Computed values

## Al6CoNi2 [P-31m]
r2SCAN results
remark: doubtful: it includes the strain energy of another functional's geometry
energy of mixing from Al2Ni and Al2Co in the P-3m1 structure: 18.67 meV/atom